reconstructed OH-terminated amorphous InGaZnO4 surface with 5.2 HF/nm² added, recoil ejection of Zn(OH2) from the surface, kick away from the surface along its normal, on Zn(OH2) as a whole, 2 Zn-O and 2 Zn-F anchoring bonds, Zn 2.09 Å below the topmost atom, 1.16 nm² cell, 0 K | r²SCAN (remark: a learned potential made the glass) | mean length of its Zn-O bonds to the surface (before the kick): 1.99 Å | mean length of its Zn-F bonds to the surface (before the kick): 2.04 Å | Zn-O bond length within the group (before the kick): 2.09 Å | mean O-H bond length within the group (before the kick): 0.98 Å | total Bader charge of the group (before the kick): 1.46 e | Bader charge of the kicked Zn (before the kick): 1.40 e